crystal	symmetry	system	experiment	method	remark	result
interstitial Co in borosilicate glass at 4 B : 15 Si	-	net charge +1, Fermi energy at midgap, cell average over ground-state sites	-	HSE06 on r2SCAN geometries	not checked against measurements; the glass is a bond-switching model	solution energy relative to a free Co atom -1.70 eV
CoSi$_2$(111) (bare, Si-Co-Si termination)	-	O atom (bonded to C and Si, and to Si of the surface; one of 3 alike) of intact adsorbed Si(OEt)4, 0.91 nm⁻² coverage	-	PBEsol ΔSCF on r2SCAN+rVV10 geometries	not checked against measurements	core-level O 1s binding-energy shift (relative to O bonded to C and Si in gaseous Si(OEt)4, after adding the adsorbate-free surface's work function) 0.29 eV
the reaction CH3N(CH3)CHC(CH3)(O)O* → CH3N(CH)CH3* + CH3C(O)O* on Cu(111)	-	-	-	harmonic transition-state theory on RPBE//rev-vdW-DF2	-	log10(k$_1$/s⁻¹), forward step, T = 200 °C 9.2; log10(k$_1$/s⁻¹), forward step, T = 300 °C 9.9; log10(k$_1$/s⁻¹), forward step, T = 400 °C 10.4; log10 k$_b$ (s⁻¹ per site, unit coverages) at 300 °C -1.6
single gas-phase pair of neutral Cl and Pb atoms	-	lowest electronic state found, relative to the separated-atom limit	-	scalar-relativistic Hartree-Fock	not checked against measurements	interaction energy at a separation of 0.7 Å 683.7 eV; interaction energy at a separation of 0.8 Å 416.2 eV; interaction energy at a separation of 0.9 Å 261.8 eV
MgO	Fm-3m	-	band gap 7.8 eV (rock-salt, approximate)	HSE06 on r2SCAN+rVV10 geometries	-	calculated VBM–CBM gap 6.66 eV
Si0.5Ge0.5(100)-(2×1), with one H on each dimer atom	-	etch step (*Ge)2(*GeH)Si(OH) + H2O(g) + H2O(g) → (*Ge)2Si(OH)2 + *GeH2 + H2O(g) (H2O breaking the Si-Ge dimer bond, with a second H2O as the proton's relay), at the Si that starts bonded to O at 1.66, Ge at 2.39, Ge at 2.39 and Ge at 2.46 Å, whose 2.46 Å bond breaks, 1.22 nm² cell	-	r2SCAN+rVV10	its k-points omit Γ, so the gap may be too wide; one random arrangement of the alloy	vacuum-referenced highest occupied eigenvalue of the slab prior to the step -4.91 eV; lowest unoccupied level of the slab relative to the vacuum level before reaction -3.27 eV; highest occupied energy level of the slab relative to vacuum after the reaction step and removal of any gaseous product -4.93 eV
2-atom Sb cluster on bare distorted cubic TaN(100)	-	lowest-energy isomer identified, without surface reaction	-	RPBE	the same calculation in r2SCAN+rVV10 missed its lab check; a soft, vacancy-free slab, unlike the real crystal	energy gain per atom on clustering of isolated adatoms (positive if clustering is favorable) 0.49 eV; dissociation energy for loss of one atom as an isolated adatom 0.99 eV; average energy per atom needed to remove all atoms of the cluster from the surface to vacuum as free atoms 2.69 eV
aqueous-phase [GeF$_3$(OH)(H$_2$O)$_2$]	-	octahedral, spin multiplicity 1	-	B3LYP-D4/C-PCM with no outer waters	-	length of the shortest Ge–F bond 1.790 Å; greatest distance from Ge to a bonded F atom 1.805 Å; Ge–O(hydroxo) bond length 1.801 Å; distance from Ge to the nearest coordinated water oxygen 2.063 Å; longest Ge–water bond distance 2.072 Å
N on O's site with added H near the interface of amorphous HfO2 on amorphous InGaZn4O7	-	2.7 Å into the amorphous InGaZn4O7 from interface 1	-	r2SCAN	one site in one model; includes a wider rearrangement of the stack; the passivant doesn't stay bonded at the defect; its depth differs with its charge; not checked against measurements	H binding energy at fixed charge state q = +3 (free-atom reference, positive = bound) 3.42 eV; H binding energy at fixed charge state q = +2 (free-atom reference, positive = bound) 2.76 eV
β-Si3N4(0001) with 6.0 NH2 and 6.0 NH per nm²	-	band of the Si-N stretch of NH2 bonded to Hf and Si (mixed with the motion of the slab's own bonds; one mode per cell) at the reacting site after the step N-H* + Hf(NEtMe)4 → N-Hf(NEtMe)3* + HNEtMe, 1.5 nm² cell	-	PBEsol	not checked against measurements; the product may have lower forms; rough, from few k-points	in-plane infrared intensity I$_x$ + I$_y$ per cell 39 km/mol
uncovered (0001) face of ruthenium	-	Cl atom (in Cl4Ta; bonded to Ta) of the adsorbed product of the step TaCl5 → TaCl4* + Cl*, 0.99 nm⁻² coverage	-	r2SCAN ΔSCF on r2SCAN+rVV10 geometries	its lab check passed, but had no case like this; the product may have lower forms	E$_B$(Cl 2p3/2) (E$_F$ = 0, calibrated to one experimental line) 198.49 eV
the gas-phase ion-pair formation e⁻ + TiF2(NH3) → TiF(NH3)⁺ + F⁻ + e⁻	-	-	-	B2GP-PLYP-D3(BJ)//ωB97X-D3(BJ)	not checked against measurements	0 K thermochemical limit for the reaction 9.07 eV
gas-phase reaction Sc(NEtMe)3 → Sc(NEtMe)2 + NEtMe	-	-	-	ωB97M(2)//PBE0-D3(BJ)	not checked against measurements	bond dissociation enthalpy at 298 K 364.1 kJ mol⁻¹
w-AlN:Y with Y at 8.33% of cation sites	-	(0001) monodomain film, in-plane biaxial strain 0%, a single quasi-random Al$_{44}$Y$_4$N$_{48}$ configuration	-	r2SCAN+rVV10	-	clamped-ion piezoelectric constant e33 -0.46 C/m2; piezoelectric tensor component e33, internal-displacement contribution 2.17 C/m2; unrelaxed-ion elastic constant C33 437 GPa
CH$_3$OH* + Cl* → CH$_3$O* + HCl* on Rh(211)	-	-	-	harmonic transition-state theory on rev-vdW-DF2	this method missed its lab check on barriers; freeing the products takes more than this barrier; only an estimate, as no saddle converged; a reactant or product has no intact minimum	log10 of the forward rate constant in s⁻¹ at 200 °C, per site at unit coverages 0.5; log10 of the forward rate constant in s⁻¹ at 300 °C, per site at unit coverages 2.7; log10 of the forward rate constant in s⁻¹ at 400 °C, per site at unit coverages 4.3
single gas-phase pair of neutral K and Lu atoms	-	lowest state found, head-on (180° c.m. scattering), c.m. energies	-	scalar-relativistic MP2	not checked against measurements	r$_{min}$ at 1 eV 2.773 Å; r$_{min}$ at 3 eV 2.215 Å; r$_{min}$ at 10 eV 1.737 Å; r$_{min}$ at 30 eV 1.404 Å; r$_{min}$ at 100 eV 1.077 Å; r$_{min}$ at 300 eV 0.830 Å
H$_2$O$_2$ adsorbed on Cl-terminated Si(100)-(2×1) with one Cl per dimer atom	-	0.85 intact molecules per nm²	-	HSE06-D3//r2SCAN+rVV10	not checked against measurements; at best metastable, as a reacted form is lower in r2SCAN+rVV10	adsorption energy, negative when adsorption is favourable -0.10 eV
gaseous Mo(NtBu)2H	-	name: bis(tert-butylimido)hydridomolybdenum	-	PBE0-D3(BJ)//ωB97X-D3(BJ)	not checked against measurements	VIE 6.96 eV; adiabatic ionisation potential (AIP) 6.49 eV
hcp Ru(0001) / 4 atomic planes of CsCl-type NiAl(110) / hcp Ru(0001) junction	-	bottom-up layer order, 13:7:13 surface-cell ratio, up to 1.5% applied strain, close-packed rows parallel	-	PBEsol + Landauer transport	the same calculation in r2SCAN missed its lab check on sharp joins of pure metals; an idealized interface	ASR (area-specific resistance) 2.20 fΩ m²; electron reflection coefficient R (mean) 78.7 %; specific Landauer conductance (per unit area) 0.3579 ×10¹⁵ S/m²
the reaction Ni(tmeda)* → Ni(CH3N(CH3)CH2CHN(CH3)CH3)* + H* on Al/Ni-terminated NiAl(110)	-	tmeda: tetramethylethylenediamine	-	harmonic transition-state theory on r2SCAN+rVV10//rev-vdW-DF2	the same calculation in rev-vdW-DF2 missed its lab check on barriers; the barrier may be too low, as DFT didn't follow the whole path	log10(k$_1$/s⁻¹), forward step, T = 200 °C 2.6; log10(k$_1$/s⁻¹), forward step, T = 300 °C 4.5; log10(k$_1$/s⁻¹), forward step, T = 400 °C 5.9; log10 k$_b$ (s⁻¹ per site, unit coverages) at 300 °C 5.8
gas-phase reaction Ir(MeCp)(chd) → Ir(chd) + MeCp	-	chd: 1,3-cyclohexadiene	-	a collision-limit estimate on PBE0-D3(BJ) with Lindemann falloff	not checked against measurements	log10 of the upper-bound rate coefficient in s⁻¹ (300 °C, 100 Pa N$_2$ buffer gas) -25.7
wurtzite GaN alloyed with Mg and Ge at 16.7% and 16.7% of the cation sites, respectively	-	no applied stress, one SQS realization with cell contents Ga$_{32}$Mg$_8$Ge$_8$N$_{48}$, uniformly poled (one domain)	-	r2SCAN	the same calculation in r2SCAN+rVV10 missed its lab check	piezoelectric strain coefficient d$_{33}$ 3.2 pm/V; piezoelectric strain coefficient d$_{31}$ -1.6 pm/V; piezoelectric strain coefficient d$_{15}$ -3.1 pm/V; effective piezoelectric coefficient d33,f of a clamped film along c 2.35 pm/V
solid Cu(C5H2F7N2)2 (C5H2F7N2 has SMILES N=C(C(F)=C([NH-])C(F)(F)F)C(F)(F)F)	-	2 formula units per primitive cell of the P21/c molecular crystal	-	rev-vdW-DF2	-	average Cu–N bond length 1.959 Å; shortest non-bonded F...H distance between molecules 2.35 Å; shortest nonbonded F...F distance between molecules 2.78 Å; shortest non-bonded F...C distance between molecules 3.12 Å; shortest non-bonded Cu...F distance between molecules 3.31 Å
hcp cobalt	-	Ni$_\text{Co}$ center	-	PBEsol	the same calculation in RPBE missed its lab check	P$_{min}$, lowest principal value of the elastic dipole tensor P$_{ij}$ (P > 0 for expansion) -0.2 eV; intermediate eigenvalue of the elastic dipole tensor (positive for lattice expansion) 0.2 eV; largest principal value of the elastic dipole tensor (positive for lattice expansion) 0.2 eV
dissociative ionization of gas-phase SiHFCl by electron impact to give SiFCl⁺ + H + 2e⁻	-	-	-	r2SCAN-D4//ωB97X-D3(BJ)	not checked against measurements	0 K thermochemical limit for the reaction 11.92 eV
Al(MeCp)(CH3)2 adsorbed on Al/Sc-terminated Al3Sc(111)	-	-	-	RPBE//rev-vdW-DF2	the same calculation in rev-vdW-DF2 missed its lab check; some starts fell apart, so it may be short-lived	surface binding energy of the adsorbate, E$_b$ (negative if bound) -0.03 eV; formation energy w.r.t. Al(s) + CH$_4$(g) + H$_2$(g) 8.56 eV
freestanding (001)-oriented HfO$_2$ thin film 6 cation layers thick, cut from the ferroelectric orthorhombic Pca2_1 phase	-	polar axis along c, uptake of 1 HCl per face per 26 Å² cell, face polarity as cut	-	r2SCAN on r2SCAN+rVV10 geometries	not checked against measurements	E$_{rel}$ of the parent crystal (reference: bulk monoclinic P21/c) 61.7 meV per cation
gas-phase reaction CHF3 → CF2 + HF	-	-	-	r2SCAN-D4//PBE0-D3(BJ)	not checked against measurements	heat of reaction, ΔH, at 298 K 251.6 kJ mol⁻¹
3-atom Co cluster on bare NiSi(010), in the setting Pnma, whose b is the shortest axis	-	lowest energy found, reactions with the surface allowed	-	r2SCAN+rVV10	may include a change of the surface itself; it reacts with the surface, and a lower structure may well be missing; the thin slab distorts; the surface is metastable, as it has a lower form	shortest Co-Co distance in the cluster 2.61 Å; min. distance to a surface silicon atom 2.23 Å; net Bader charge of the cluster -0.41 e; Σm_Hirshfeld over the cluster atoms (spin only) 3.7 μB; cluster/support interaction energy with the isolated cluster kept at its adsorbed geometry (positive for attraction) 12.73 eV
vacancy of oxygen at the 180-degree domain wall on (010) in polar orthorhombic (Pca21) Hf$_{0.5}$Zr$_{0.5}$O$_2$	-	with the tetragonal pattern kept and the polar layers in register, cations ordered in planes that alternate along c, at +1% biaxial strain across the polar axis, charge +2, defect at (0.25, 0.75, 0.25) of the non-polar parent's cell, 3-fold O site, one defect per 53 Å² of wall, wall moving with oxygen staying in its cation tetrahedron	-	PBEsol on r2SCAN+rVV10 geometries	not checked against measurements	E$_b$ of the pristine domain wall (same wall area) 0.179 eV
monoclinic zirconium dioxide	P2$_1$/c	H$_\text{i}$-H$_\text{i}$ pair, charge -1, spin 1/2, about C1 symmetry, nucleus: Zr with 7 O at 2.06 to 2.28 Å, 3.32 Å from the atom with the most spin	-	r2SCAN on HSE06 geometries	hardly checked against measurements for such a metal; this charge is never the stable one; much of the isotropic part may be the PAW potential's error; the isotropic part is numerically unsure by about 3 MHz; the orbital term is left out, and may be large; the isotropic part lacks core polarization; in a test radical the isotropic part was over 25% off the all-electron value	⁹¹Zr isotropic hyperfine coupling constant 7.46 MHz
initially clean TiN(100) after adsorption of 2.8 Cl atoms per nm²	-	surface unit cell of 0.71 nm²	-	r2SCAN+rVV10	from a provisional projection	Cl-Ti ICOHP (avg.), added Cl attached to 1 Ti -4.26 eV; average Cl–Ti ICOBI of added Cl atoms coordinated to 1 Ti 0.80